LaRh2ZnSi in P4/nmm, no. 129 was studied in DFT-r2SCAN, where its V/N equals 18 Å3/atom.
Mg2Pt9In in P4/mmm, no. 123 was studied in DFT-r2SCAN, where its V/N equals 16 Å3/atom.
Within DFT-r2SCAN, AgScCr2O8 in I-4m2, no. 119 is found to have a V/N of 12 Å3/atom.
Within DFT-r2SCAN, RuGa2 in Fddd, no. 70 is found to have a V/N of 14 Å3/atom.